Calculated properties

Task: estimate the DFT-r2SCAN result for solute Pt atoms in IrSi (iridium monosilicide) in Pnma (rich limits from the elemental reference phases or the onset of spontaneous vacancy formation, neglecting secondary compound phases) (remark: not checked against measurements).
Answer: equilibrium activation energy of diffusion as an interstitial, from its most stable site (Ir-rich) 3.80 eV and equilibrium activation energy of diffusion as an interstitial, from its most stable site (Si-rich) 5.26 eV

Task: estimate the rev-vdW-DF2 with spin-orbit coupling result for a bilayer of GaSe-type GaInSe2 (Se-Ga-In-Se from the bottom) on SnSe2 in AbC BaaB stacking (stacking listed bottom to top, anions in uppercase, layers strained to a common in-plane lattice constant) (remark: not checked against measurements).
Answer: valence band maximum relative to the vacuum above (at Γ) -6.041 eV, share of the valence band maximum on layer 1 from the bottom 0.00 %, share of the valence band maximum on layer 2 from the bottom 100 %, conduction band minimum relative to the vacuum above (at M) -5.716 eV, share of the conduction band minimum on layer 1 from the bottom 98 % and share of the conduction band minimum on layer 2 from the bottom 2 %

Task: estimate the DFT-r2SCAN result for H interstitial close to the Si(111)/SiO2 interface (0.1 Å into amorphous SiO2 from interface 1, bonded to 2 Si at charge +1 and to 1 Si at charge -1, EF at the Si VBM, H2 molecule reference) (remark: one site in one model; its rebonding leaves an atom further out short of a bond; not checked against measurements).
Answer: formation energy (charge -1) 1.28 eV

Task: estimate the r²SCAN on HSE06 geometries result for Mg on Ti's site next to a vacancy of O in rutile TiO2 in P42/mnm (charge -1, spin 1/2, about C1 symmetry, nucleus: Ti with 6 O at 1.88 to 2.02 Å, 2.93 Å from the atom with the most spin) (remark: not checked against measurements).
Answer: quadrupole coupling eQVzz/h of ⁴⁷Ti 15.4 MHz

Q: What does HSE06 on r²SCAN geometries give for an O atom (bonded to 3 In and 1 Zn; to 3 In and 2 Zn without the defect; 2.93 Å from the defect) at an O vacancy (charge +2; the missing O was bonded to 1 In and 3 Zn; nearest metals Zn at 2.2 Å, Zn at 2.4 Å, Zn at 2.4 Å, In at 2.6 Å and Zn at 3.1 Å) in indium zinc oxide (amorphous, 1 In per 3 Zn) (remark: such values missed their lab check; a learned potential made the glass)?
A: The quadrupole coupling C_Q of ¹⁷O is -1.63 MHz.

Task: estimate the DFT-r2SCAN result for an O atom (bonded to 2 In and 2 Zn; 3.73 Å from the defect) at an O vacancy holding two H (charge +2; as one H on metal and a hydroxyl; the missing O was bonded to 4 In; nearest metals In at 2.1 Å, In at 2.3 Å, In at 2.5 Å, In at 2.6 Å and Ga at 3.3 Å) in amorphous In-Ga-Zn-O (In:Ga:Zn = 4:1:1) (remark: such values missed their lab check; a learned potential made the glass).
Answer: quadrupole coupling C_Q of ¹⁷O 2.91 MHz and field-gradient asymmetry η 0.37

Q: What does r²SCAN with semicore states give for an O atom (bonded to 2 In and 2 Zn at 1.95 to 2.19 Å) in amorphous In-Zn oxide (In:Zn = 1:2) (defect-free, quenched sample 4) (remark: such values missed their lab check; a learned potential made the glass)?
A: The quadrupole coupling C_Q of ¹⁷O is 4.92 MHz.

Task: estimate the transition-state theory on r²SCAN+rVV10 result for the reaction Ge-H* + SiH3(NiPr2) → Ge-NiPr2* + SiH4 (ligand's swap with surface hydrogen) on Ge(100) (2×1) surface with two H per dimer, one on each dimer atom (1.28 nm² supercell) (remark: not checked against measurements).
Answer: log10 of the rate constant of crossing the barrier in s⁻¹ (from the adsorbed state, 100 °C) -10.6, log10 of the rate constant of crossing the barrier in s⁻¹ (from the adsorbed state, 200 °C) -5.8, log10 of the rate constant of crossing the barrier in s⁻¹ (from the adsorbed state, 300 °C) -2.7 and log10 of the rate constant of crossing the barrier in s⁻¹ (from the adsorbed state, 400 °C) -0.5

Task: estimate the DFT-HSE06 result for a Pd atom occupying a Ga lattice site (Pd_Ga) in ordered Ga0.5Al0.5Sb in P-4m2 (ordered alloy) (remark: a lower state may be missing; a further charge may be stable).
Answer: highest stable charge 0.00 e

Q: What does DFT-r2SCAN give for the O-O pair (O_P–O_P) in zincblende gallium phosphide (charge +2, atom: P with 4 Ga at 2.35 to 2.43 Å, 3.7 Å from the defect)?
A: The Bader charge of P (ground state) is -0.80 e and the change in the Bader charge of P (from the perfect crystal) is 0.00 e.

Task: estimate the r²SCAN-D4/SMD//B3LYP-D4 with 12 explicit outer waters result for the binding of neutral C6H13NO4 to [TaO(OH)3(H2O)2] in water yielding [Ta(C6H10NO4)(OH)2(H2O)] and 3 H2O (ligand, in any protonation state: bicinate) (remark: not checked against measurements, and ωB97M-V/SMD's mean absolute error on binding constants is 2.5 log units).
Answer: log10 of the equilibrium constant at 25 °C 6.6

Q: What does PBEsol ΔSCF on r²SCAN geometries give for Cd on Ga's site next to Si on Ga's site in wurtzite GaN in P63mc (charge 0, atom: N with 1 Si at 1.73 Å, 2 Ga at 1.95 to 1.96 Å and 1 Cd at 2.23 Å, 1.7 Å from the defect) (remark: such values missed their lab check)?
A: The core-level N 1s binding-energy shift (relative to the perfect crystal) is -0.08 eV.

Q: What does PBEsol on r²SCAN geometries give for vacancy-mediated migration of Ni in NbC (niobium carbide) in Fm-3m (replacing carbon, with a carbon-site vacancy as its partner) (remark: the same calculation in r2SCAN missed its lab check; the ideal crystal is unstable in this method)?
A: The activation energy of diffusion at a fixed vacancy concentration is 2.64 eV.

Task: estimate the PBEsol on HSE06 geometries result for Ag on Si's site in 4H-SiC in P63mc (4H polytype, charge -1, spin 1, on the hexagonal site of Si, about C3v symmetry, nucleus: Si with 4 C at 1.84 to 1.90 Å, 1.84 Å from the atom with the most spin, mean of 6 alike) (remark: the isotropic part lacks core polarization).
Answer: isotropic ²⁹Si hyperfine coupling a 3.95 MHz and axial ²⁹Si hyperfine coupling b (A∥ = a + 2b) -0.38 MHz

Task: estimate the HSE06 on r²SCAN geometries result for an In atom (neighbours O at 2.04, 2.13, 2.13, 2.16 and 2.24 Å; H at 2.14 Å; nearest metal In at 3.05 Å; 2.14 Å from the defect) at an O vacancy holding one H (charge 0; as H on metal; the missing O was bonded to 3 In and 1 Ga; nearest metals Ga at 1.7 Å, In at 2.2 Å, In at 2.7 Å, In at 2.8 Å and Ga at 3.5 Å) in indium gallium oxide (amorphous, 1 In per 1 Ga) (remark: a learned potential made the glass; this form is never the stable one in HSE06).
Answer: net s spin on the atom (in its PAW sphere) 0.004 electrons, net p spin on the atom (in its PAW sphere) 0.005 electrons and net d spin on the atom (in its PAW sphere) 0.003 electrons

Q: What does r²SCAN ΔSCF on r²SCAN+rVV10 geometries give for a C atom (in a molecule with no bond to the surface; bonded to 3 H and N; one of 6 alike) of intact adsorbed HfCp(NMe2)3 on β-Si3N4 (0001) with surface densities of 6.0 nm⁻² for NH2 and 6.0 nm⁻² for NH (areal coverage of 0.67 per square nanometer) (remark: its lab check passed, but had no case like this)?
A: The core-level C 1s binding energy (from the vacuum level of the adsorbate-free surface, calibrated to one measured line) is 290.18 eV.

Q: What does DFT-HSE06 give for F on O's site next to Ti on Hf's site in HfO2 in Pca21 (charge +2, spin 1/2, on the O site with 3 Hf at a mean 2.10 Å, about C1 symmetry, nucleus: O with 3 Hf at 2.01 to 2.20 Å, 4.98 Å from the atom with the most spin) (remark: the electron may be partly the host's own)?
A: The isotropic ¹⁷O hyperfine coupling a is -2.88 MHz, the axial ¹⁷O hyperfine coupling b (A∥ = a + 2b) is -2.74 MHz, the quadrupole coupling eQVzz/h of ¹⁷O is 1.79 MHz, the field-gradient asymmetry η is 0.39, the net spin on the atom (in its Voronoi cell) is 0.015 electrons and the net p spin on the atom (in its PAW sphere) is 0.013 electrons.

Task: estimate the DFT-HSE06 result for Hf-site Nb near the a-HfO2/a-SiO2 interface (distance to interface 2 = 0.2 Å, in a-HfO2, O coordination number 7) (remark: one site in one model; includes a wider rearrangement of the stack; not converged with the cell's size; this method missed its lab check; includes rebonding).
Answer: mass-weighted displacement ΔQ between the charge states (-1/-3) 24.6 amu^½ Å

Task: estimate the r²SCAN ΔSCF on HSE06 geometries result for an O atom (bonded to 1 H at 1.01 Å, 1 Al at 1.82 Å and 1 Zr at 2.41 Å; bonded to the added H; 1.0 Å into the amorphous Al2O3 from the interface) at interstitial H (charge +1; 1.8 Å into the amorphous Al2O3 from the interface) in a stack of a-ZrO2 on a-Al2O3 (remark: atoms' shifts narrowly missed their lab check; one small model of the interface; includes this model's interface dipole).
Answer: core-level O 1s binding-energy shift (relative to the mean line inside the amorphous ZrO2 without the defect) 2.24 eV

Q: What does DFT-r2SCAN give for He at an interstitial site (He_i) in Ta (tantalum) in Im-3m (most stable position, He coordination: 4 Ta)?
A: The vibrational energy ħω of He in the fixed host (lowest of three modes) is 59 meV, the vibrational energy ħω of He in the fixed host (middle of three modes) is 61 meV and the vibrational energy ħω of He in the fixed host (highest of three modes) is 61 meV.

Q: What does r²SCAN+rVV10 give for polar orthorhombic (Pca21) ZrO2 with Ce on 12.5% of the cation sites (on a (111) polar-phase template at -2% epitaxial strain, in its own energetically favored orientation, one Zr28Ce4O64 quasirandom configuration) (remark: not checked against measurements)?
A: The shortest edge of the pseudocubic cell is 5.091 Å, the middle edge of the pseudocubic cell is 5.115 Å and the longest edge of the pseudocubic cell is 5.255 Å.

Q: What does ωB97M-V//r²SCAN+rVV10 give for the ligand transfer F* + Htfac → tfac* + HF (tfac = trifluoroacetylacetonate), which hands tfac to a top Ga atom (originally bonded to 3 F and 2 O) on fluorinated β-Ga2O3(010), with 11.6 F per nm² (1.37 nm² cell) (remark: not checked against measurements; the surface is metastable, as it has a lower form)?
A: The adsorption energy before reaction (negative if bound) is -1.80 eV, the reaction energy (from the separated reactants to the separated products) is -0.78 eV and the reaction energy (from the separated reactants to the separated products, in the surface's lowest form found) is -0.93 eV.

Task: estimate the PBEsol on r²SCAN geometries result for vacancy-mediated migration of Rh in V2N (divanadium nitride) in P-31m (replacing vanadium, with a vanadium-site vacancy as its partner) (remark: the same calculation in r2SCAN missed its lab check).
Answer: activation energy of diffusion at a fixed vacancy concentration 2.37 eV

Q: What does DFT-r2SCAN give for V2AlC (vanadium aluminum carbide) in P6_3/mmc (MAX phase, (0001)[2-1-10] shear, other stresses relaxed)?
A: The true shear stress (at 15.8% shear strain) is 15.7 GPa and the true shear stress (at 17.5% shear strain) is 13.7 GPa.